Computed values

r²SCAN on HSE06 geometries run on alpha-quartz silica in P3₂21, C_{O}–Cuᵢ, charge +1, spin 1, about C1 symmetry, nucleus: O with 2 Si at 1.64 to 1.68 Å and 1 Cu at 2.05 Å, 2.6 Å from the atom with the most spin (remark: the ground state is unsure; the sign means little, as η is near 1) finished: quadrupole coupling eQVzz/h of ¹⁷O = 4.27 MHz